{"formula": "tetragonal CdCu₂GeSe₄", "case": "Hg incorporated on the Cd sublattice (Hg_Cd), 1 out of 5", "xc": "DFT (r2SCAN)", "lattice constant a [Å]": 5.776, "lattice constant c [Å]": 11.08, "mean distance from the doped site to its 4 nearest neighbours [Å]": 2.683, "change in volume per atom [%]": 0.127}
{"formula": "hexagonal GaIr₃Hf₃Ge₂", "sg": "P-62m", "xc": "DFT (r2SCAN)", "lattice constant a [Å]": 6.529, "lattice constant c [Å]": 3.988, "density [g/cm³]": 14.97, "mean distance to the nearest neighbour [Å]": 2.606, "shortest distance between two atoms [Å]": 2.510}
{"formula": "Sn3Ge6Si14P", "sg": "P1", "case": "far pair", "xc": "DFT (r2SCAN)", "lattice constant a [Å]": 10.52, "lattice constant b [Å]": 10.53, "lattice constant c [Å]": 11.27, "shortest distance between the two P atoms [Å]": 4.498}
{"formula": "LaAlO", "sg": "P4/nmm", "xc": "DFT (r2SCAN)", "lattice constant a [Å]": 3.996, "lattice constant c [Å]": 8.484, "density [g/cm³]": 4.458, "mean distance to the nearest neighbour [Å]": 2.552, "mean distance from Al to its 4 nearest neighbours [Å]": 2.953}